Simulation summary

Compound  Symmetry  Case  Method  Mean atomic volume [Å³ per atom]
rhombohedral La2ScAlO6  R-3, no. 148  (0001) biaxial strain, ε = +1.6%  PBE  12.6
monoclinic Sc2InYN4  P2/m, no. 10  -  LDA  12.1
rhombohedral Ga7P5As2  R3m, no. 160  (10-10) biaxial strain, ε = +1.5%  PBE  22.1
trigonal AgCuAl  P3m1, no. 156  at 3 gigapascals  r²SCAN  14.4
GeZnO2  P3m1  -  MACE-MPA-0 (machine-learned potential)  14.9
PbSnCl4  C2/m  -  rev-vdW-DF2  29.6
cubic cesium antimonide  -  -  PBEsol  46.2
tetragonal Hg6ZnS7  I-4m2, no. 119  at 1 gigapascals  PET-MAD-S 1.6 (machine-learned potential)  24.7
trigonal K3Ni2Nb3O12  P31m, no. 157  -  PBE+U  16.2
HfV  P-6m2  at 10 GPa  PET-OMat-S (machine-learned potential)  17.0
cubic MgAg6Cl8  Fm-3m, no. 225  (110) biaxial strain, ε = -1.6%  PBEsol  21.1
orthorhombic ordered TiGa0.25Al0.75  Cmmm, no. 65  -  PET-OMAD-S (machine-learned potential)  15.6
rhombohedral ordered MgSi0.5Ge0.5O3  R3, no. 146  (0001) biaxial strain, ε = +1.5%  rigid-ion Morse (force field)  9.8
monoclinic GePb6C  Pm, no. 6  -  PBEsol  27.6
tetragonal MgCd2Se3  I-4m2, no. 119  -  LDA  26.4
orthorhombic In6PNAs4  Pmm2, no. 25  (001) biaxial strain, ε = -2.4%  PET-OMat-S (machine-learned potential)  25.8